First-principles data

formula & symmetry & system & method & remark & result \\
\hline
Mg4In3 & P63/m & Pb substituting for Mg (next to 9 In and 3 Mg), 1 in 16 & HSE06 & doubtful & substitution energy 0.41 eV \\
BaSrPt$_{8}$B$_{2}$ & P6/mmm, No. 191 & neutral platinum vacancy (VPt) (13-fold site), 36-atom cell & HSE06 & - & density of states within about 0.4 eV of the Fermi level 0.321 states/eV per atom \\
Zr2CuSi4 & Cmcm & (001) surface, 3.7 Å film & EV93 & - & density of states within about 0.2 eV of the Fermi level 0.499 states/eV per atom \\
Pt$_{3}$SeS$_{5}$ & Cm, No. 8 & - & r2SCAN+rVV10 & doubtful & hole mass (harmonic mean over directions) 0.550 m_e \\
V7W6 & R-3m & (10-11) surface, 12.6 Å film & r2SCAN & - & surface energy 3.19 J/m2 \\
V4Mo5 & C2/m & - & MACE-MPA-0 (machine-learned potential) & - & shear modulus (Hill average) 88.71 GPa; Young's modulus (Hill average) 240.3 GPa; Poisson's ratio (Hill average) 0.355; longitudinal speed of sound in a polycrystal 6.789 km/s; transverse speed of sound in a polycrystal 3.222 km/s; elastic Debye temperature 440.0 K \\
YGeS & P4/nmm & (101) surface, 10.3 Å film & optB86b-vdW & doubtful & density of states within about 0.2 eV of the Fermi level 0.226 states/eV per atom \\
Ba$_{2}$Cu$_{4}$GeSb$_{3}$ & P$\bar{4}$m2, No. 115 & neutral antimony-on-copper antisite defect (SbCu) (site 1 of 3), 30-atom cell & HSE06 & - & density of states within about 0.4 eV of the Fermi level 0.283 states/eV per atom \\
Ti2Co2Al & P4/mbm & (100) surface, 10.1 Å film & r2SCAN & - & mean distance to the nearest neighbour 2.436 Å; distance between the film's outermost nuclei 8.894 Å; shortest distance between two atoms 2.331 Å \\
CaSn$_{2}$O$_{3}$ & Pnma, No. 62 & - & HSE06+D3 & - & calculated smallest direct gap 2.304 eV \\
InGa$_{5}$P$_{3}$As$_{3}$ & Pmm2, No. 25 & neutral phosphorus vacancy (VP) (next to 3 Ga and 1 In), 24-atom cell & HSE06 & doubtful & net spin moment of the cell 0.000 μB; largest spin moment on one atom 0.000 μB \\
SrZr$_{2}$Pt$_{2}$ & I4/mmm, No. 139 & neutral oxygen at an interstitial site (O$_{\mathrm{i}}$), 25-atom cell, from the pure elements & OFR2 & doubtful: it includes the strain energy of another functional's geometry & formation energy -3.44 eV \\
tetragonal silver tantalate (101) & - & 6.4 Å film & r2SCAN & - & surface energy 0.77 J/m2 \\
CaLa2RhS6 & R-3 & - & SevenNet-0 (machine-learned potential) & - & formation energy -1.46 eV/atom \\
BaCuMnSe3 & Cmcm & (110) surface, 3.8 Å film & MACE-MPA-0 (machine-learned potential) & - & surface energy 0.30 J/m2 \\
MgB$_{7}$ (magnesium heptaboride) & C2/m, No. 12 & phosphorus substitutional on boron (PB) (site 1 of 5), 1 in 56 & r2SCAN & - & substitution energy 3.54 eV \\
HfTiPtS$_{6}$ & P3m1, No. 156 & neutral platinum self-interstitial (Pt$_{\mathrm{i}}$), 36-atom cell & HSE06+D3 & - & calculated widest gap near the Fermi level 0.594 eV; calculated gap between filled and empty levels 0.594 eV \\
Rh$_{2}$Al$_{3}$ & P$\bar{3}$m1, No. 164 & - & HSE06 & doubtful: it includes the strain energy of another functional's geometry & formation energy -1.01 eV/atom \\
LaPdGaAl$_{2}$ & Imm2, No. 44 & - & LDA & - & density of states within about 0.2 eV of the Fermi level 0.483 states/eV per atom \\
Y$_{8}$Ge$_{5}$Te & I$\bar{4}$, No. 82 & neutral tellurium self-interstitial (Te$_{\mathrm{i}}$), 28-atom cell, from the pure elements & r2SCAN & - & formation energy 0.71 eV \\
Y$_{2}$Zn$_{6}$Ge$_{3}$ (10$\bar{1}$0) & P$\bar{6}$2m, No. 189 & 19.4 Å film & SG4 & - & density of states within about 0.2 eV of the Fermi level 0.298 states/eV per atom \\
Pd$_{3}$NiGe$_{4}$ & Pm, No. 6 & - & r2SCAN & - & volume 15.5 Å³/atom \\
Ag$_{2}$GaBO$_{4}$ (100) & I$\bar{4}$, No. 82 & 4.8 Å film & HSE06 & - & electron affinity 3.22 eV \\
Ga3AlP3Sb & P3m1 & Ge substituting for Ga (site 2 of 6), 1 in 18 & LDA & doubtful: it includes the strain energy of another functional's geometry & substitution energy 1.08 eV \\
Sr$_{3}$As$_{2}$ (strontium arsenide) & C2/m, No. 12 & germanium substitutional on arsenic (GeAs), 1 in 14 & HSE06 & - & net spin moment of the cell 1 μB; largest spin moment on one atom 0.502 μB \\
Rh$_{5}$NiS$_{8}$ & I$\bar{4}$m2, No. 119 & neutral nickel-on-sulfur antisite defect (NiS) (next to 1 Ni and 3 Rh), 28-atom cell, from the pure elements & MACE-MPA-0 (machine-learned potential) & - & formation energy 2.62 eV \\
Zr$_{2}$Ti$_{4}$NbN$_{7}$ & Immm, No. 71 & - & r2SCAN+rVV10 & - & density of states within about 0.4 eV of the Fermi level 0.409 states/eV per atom \\
Pb3SnSSe3 & Cm & (010) surface, 4.2 Å film & HSE06 & - & ionization energy 5.10 eV \\
TaNi (001) & P4/nmm, No. 129 & 17.3 Å film & r2SCAN & - & mean distance to the nearest neighbour 2.545 Å; distance between the film's outermost nuclei 15.31 Å; shortest distance between two atoms 2.510 Å \\
Ba$_{2}$RhPdGa & P4/nmm, No. 129 & - & HSE06 & - & calculated band gap 0.00 eV \\
Ta2Nb6AsP7 & Amm2 & neutral P interstitial, 32-atom cell, from the pure elements & N12 & doubtful & formation energy 2.40 eV \\
GaBAl6N4As4 & P1 & - & PBEsol & - & volume 14.8 Å³/atom \\